ordered KTe₀.₅Se₁.₅ in P2₁/c, V_Se× center, Se-rich conditions; r2SCAN meta-GGA; formation energy E_f 0.8 eV
BaPtGa in P2₁3, V_Ba× center, Ba-rich conditions; r2SCAN meta-GGA; formation energy E_f 3.0 eV
BaPd₂In in Pmmn, V_Ba× center, Ba-rich conditions; r2SCAN meta-GGA; formation energy E_f 3.4 eV
Ba4MgAg3 in Pmm2, neutral Ag vacancy, Ag-rich; r2SCAN meta-GGA; formation energy E_f 0.6 eV
IrTaO₄ in Cmmm, V_O× center, O-rich conditions; r2SCAN meta-GGA; formation energy E_f 4.1 eV
Ag2PbHgTeSe3 in Cm, neutral Ag vacancy, Ag-rich; r2SCAN+rVV10; formation energy E_f 0.6 eV
Ti₄CN₃ in Pm3̄m, V_Ti× center, Ti-rich conditions; r2SCAN meta-GGA; formation energy E_f 3.4 eV
Cu₂GeTe₂S in Cc, V_Cu× center, Cu-rich conditions; r2SCAN meta-GGA; formation energy E_f 0.3 eV